orthorhombic La2GaAl2As (space group Imm2, #44), under biaxial strain of +2.4% in the (001) plane by PET-OMat-S (machine-learned potential) → V/N 24.7 Å³/atom
monoclinic Mg2Ta2VO8 (space group C2/c, #15) by PBE+U → lattice parameter along the a axis 19.30 Å, b-axis lattice constant 6.020 Å, c 5.217 Å, lattice parameter β (conventional cell) 90.10 degrees
rhombohedral CrFe3O6 (space group R3, #146), under biaxial strain of +2% in the (0001) plane by DFT (PBE) → lattice parameter along the a axis 5.118 Å, c 13.56 Å, crystallographic density Dx 5.110 g/cm^3, nearest-neighbor distance averaged over all atoms 1.954 Å, smallest first-neighbour distance of chromium 1.952 Å, longest Cr–neighbour distance in the first coordination sphere 2.016 Å
trigonal InGaAl2Sb4 (space group P3m1, #156) by DFT (PBEsol) (remark: without LO-TO splitting) → ω_max(Γ) 315 cm-1